Simulation summary

When the gas-phase dissociative ionization e⁻ + CF3O → COF2 + F⁺ + 2 e⁻ (parent molecule: trifluoromethoxy radical) is calculated with PBE0-D3(BJ)//ωB97X-D3(BJ) (remark: not checked against measurements), the thermodynamic threshold energy at 0 K is 18.56 eV. We ran PBE0-D3(BJ)//ωB97X-D3(BJ) on the electron-attachment-induced cleavage of vapor-phase SbCl2I into neutral SbCl2 and the atomic iodine anion (remark: not checked against measurements) and found that its thermodynamic threshold energy at 0 K is -0.77 eV. When the gas-phase dissociative ionization e⁻ + (SiF3)2O → SiF3O⁺ + SiF3 + 2 e⁻ (parent molecule: hexafluorodisiloxane) is calculated with B2GP-PLYP-D3(BJ)//ωB97X-D3(BJ) (remark: not checked against measurements), the thermodynamic threshold energy at 0 K is 19.05 eV. When the electron-induced cleavage of a free Pt(CO)2(NH3) molecule into neutral Pt(CO)(NH3), the CO⁺ fragment ion and 2 outgoing electrons is calculated with ωB97M-V//ωB97X-D3(BJ) (remark: not checked against measurements), the thermodynamic threshold energy at 0 K is 14.79 eV. We ran B2GP-PLYP-D3(BJ)//ωB97X-D3(BJ) on the gas-phase dissociative ionization e⁻ + Hdmae → (CH3)2NCHCH2OH⁺ + H + 2 e⁻ (parent molecule: 2-dimethylaminoethanol) (remark: this method's mean absolute error is over its lab check's limit) and found that its thermodynamic threshold energy at 0 K is 9.09 eV. We ran r²SCAN-D4//ωB97X-D3(BJ) on e + RhFCl → Cl + RhF+ + 2e (dissociative ionization, gas phase) (remark: not checked against measurements) and found that its thermodynamic threshold energy at 0 K is 12.77 eV. We ran ωB97M-V//ωB97X-D3(BJ) on the gas-phase dissociative ionization e⁻ + Mo(tBu)F5 → Mo(tBu)F4 + F⁺ + 2 e⁻ (remark: not checked against measurements) and found that its thermodynamic threshold energy at 0 K is 20.65 eV. We ran r²SCAN-D4//ωB97X-D3(BJ) on the gas-phase dissociative ionization e⁻ + SiMe(SH) → SiMe⁺ + SH + 2 e⁻ (remark: not checked against measurements) and found that its thermodynamic threshold energy at 0 K is 10.92 eV. We ran CCSD(T)//ωB97X-D3(BJ) on the gas-phase dissociative ionization e⁻ + SiBr(OMe)2 → Si(OMe)2⁺ + Br + 2 e⁻ (remark: not checked against measurements) and found that its thermodynamic threshold energy at 0 K is 10.57 eV. We ran B2GP-PLYP-D3(BJ)//ωB97X-D3(BJ) on the gas-phase dissociative ionization e⁻ + MeCp → C6H6 (SMILES CC1=CC=C[C]1) + H⁺ + 2 e⁻ (parent molecule: methylcyclopentadienyl radical) (remark: not checked against measurements) and found that its thermodynamic threshold energy at 0 K is 18.39 eV. When the gas-phase dissociative electron attachment e⁻ + SnMeBr3 → SnBr3 + CH3⁻ is calculated with ωB97M-V//ωB97X-D3(BJ) (remark: not checked against measurements), the thermodynamic threshold energy at 0 K is 2.74 eV. When H⁻ formation from gaseous Nb(O)H3 by electron-induced ion-pair dissociation, leaving a rearranged Nb(O)H2⁺ fragment is calculated with PBE0-D3(BJ)//ωB97X-D3(BJ) (remark: not checked against measurements; a ground state's spin is unsure), the thermodynamic threshold energy at 0 K is 10.07 eV. We ran ωB97M-V//ωB97X-D3(BJ) on the electron-attachment-induced cleavage of vapor-phase SnClI into neutral SnI and the atomic chlorine anion (remark: not checked against measurements) and found that its thermodynamic threshold energy at 0 K is 0.22 eV. When the dipolar dissociation (DD) channel e⁻ + SiH(NH2)3 → [NH2]⁻ + [SiH(NH2)2]⁺ + e⁻ (gas phase) is calculated with CCSD(T)//ωB97X-D3(BJ) (remark: not checked against measurements), the thermodynamic threshold energy at 0 K is 9.87 eV. We ran B2GP-PLYP-D3(BJ)//ωB97X-D3(BJ) on the gas-phase dissociative ionization e⁻ + Mo(MeCp)(NO) → Mo(MeCp) + NO⁺ + 2 e⁻ (remark: not checked against measurements; a ground state's spin is unsure; spin-contaminated) and found that its thermodynamic threshold energy at 0 K is 12.69 eV. When the gas-phase dissociative ionization e⁻ + Ti(NMe2) → Ti + NMe2⁺ + 2 e⁻ is calculated with B2GP-PLYP-D3(BJ)//ωB97X-D3(BJ) (remark: not checked against measurements; a ground state's spin is unsure; the ion is taken intact, though it has a lower isomer), the thermodynamic threshold energy at 0 K is 11.55 eV.